DFT results

Crystal & Space group & System & Method & Result \\
\hline
cubic Rb2AgFeCl6 (rubidium silver iron chloride) & Fm-3m & - & r2SCAN+U+rVV10 & magnetisation 0.00 T \\
CaPt & Cmcm & no spin & r2SCAN & volume 22.8 Å³ per atom \\
rhombohedral CaLa2Te4 (calcium lanthanum telluride) & R-3m & - & PBE & net moment 0.00 μB per atom \\
hexagonal Cs3Cd2ZnAs3 (cesium cadmium zinc arsenide) & P-62m & - & HSEsol & energy of formation -0.48 eV per atom \\
CdThF6 & Cmmm & - & r2SCAN & energy of formation -3.70 eV per atom \\
orthorhombic Rb2TiO3 (rubidium titanium oxide) & Cmcm & - & G0W0 from r2SCAN & calculated excess of the least direct gap over the band gap by G0W0, before the exciton 0.00 eV \\
monoclinic MgTa3H5 (magnesium tantalum hydride) & Cm & - & r2SCAN & density 11.17 g/cm³; energy above competing phases 11 meV/atom; cohesive energy 4.36 eV/atom; states at Fermi level 0.13 per eV per atom \\
triclinic Li3BO3 & P-1 & - & r2SCAN & net moment 0.00 μB per atom \\